| Compound | Space group | Method | Remark | Theoretical monolayer band gap [eV] |
|---|---|---|---|---|
| CrPSe<sub>3</sub> | P2<sub>1</sub>/m | hybrid DFT (HSE06) | - | 1.02 |
| TiNI | Pmmn | hybrid DFT (HSE06) | - | 0.65 |
| Y3SeBr4Cl3 | P3m1 | hybrid DFT (HSE06) | - | 4.50 |
| cobalt rhodium telluride (CoRhTe<sub>4</sub>) | P2/m | r²SCAN+rVV10 | - | 0.00 |
| PdNb<sub>2</sub>Se<sub>2</sub>S<sub>4</sub> | C2/m | r²SCAN+rVV10 | - | 0.00 |
| indium telluride (InTe<sub>2</sub>) | C2/m | hybrid DFT (HSE06) | - | 0.37 |
| Sm2Te5 | Cmcm | r²SCAN+rVV10 | 4f levels left out | 0.00 |
| C<sub>16</sub>H<sub>6</sub>CoN<sub>10</sub> | P2<sub>1</sub>/c | hybrid DFT (HSE06) | - | 3.39 |
| palladium vanadium sulfide (Pd<sub>3</sub>V<sub>2</sub>S<sub>8</sub>) | P-3m1 | hybrid DFT (HSE06) | - | 2.74 |
| SnGeS<sub>3</sub> | P2<sub>1</sub>/c | hybrid DFT (HSE06) | - | 2.73 |
| OsBr<sub>2</sub>Cl<sub>6</sub> | P2<sub>1</sub>/c | hybrid DFT (HSE06) | - | 1.58 |
| Sn<sub>2</sub>Bi<sub>2</sub>Te<sub>2</sub>S<sub>3</sub> | P-3m1 | hybrid DFT (HSE06) | - | 0.76 |
| Hf<sub>3</sub>CBi<sub>2</sub> | Immm | r²SCAN+rVV10 | - | 0.00 |
| NaNbCl6 | P21/c | r²SCAN+rVV10 | - | 2.61 |
| tantalum molybdenum telluride (TaMoTe<sub>4</sub>) | Pm | r²SCAN+rVV10 | - | 0.00 |
| C<sub>4</sub>H<sub>8</sub>AgNO<sub>2</sub>S | P2<sub>1</sub>2<sub>1</sub>2<sub>1</sub> | hybrid DFT (HSE06) | - | 4.62 |
| BaAg<sub>2</sub>C<sub>2</sub>O<sub>6</sub> | P-3 | hybrid DFT (HSE06) | - | 4.37 |
| chromium molybdenum oxide (Cr<sub>2</sub>MoO<sub>8</sub>) | Cmm2 | r²SCAN+U+rVV10 | - | 1.65 |
| BaLaGa | P4/nmm | r²SCAN+rVV10 | - | 0.00 |
| sodium palladium chloride (NaPdCl<sub>4</sub>) | P2<sub>1</sub>/c | hybrid DFT (HSE06) | - | 2.11 |
| Ce1 Cl6 Cu2 | R3, No. 146 | hybrid DFT (HSE06) | - | 1.73 |
| Tl2HgI2F2 | C2/m | hybrid DFT (HSE06) | - | 2.49 |
| OsKOCl<sub>4</sub> | C2/m | hybrid DFT (HSE06) | - | 1.63 |
| GaSiSe<sub>3</sub> | P-31m | hybrid DFT (HSE06) | - | 2.19 |